{"formula": "Bi₃SbS₃Te₃", "case": "atomically thin sheet, -1% biaxial strain in its plane", "xc": "PBE+D3", "calculated band gap [eV]": 0.90}
{"formula": "LiBiO₃", "sg": "R3̄c, No. 167", "xc": "HSE06@PBE", "calculated band gap [eV]": 1.68, "measured": "LiBiO3 (Pccn): optical gap 1.7 eV (diffuse reflectance)"}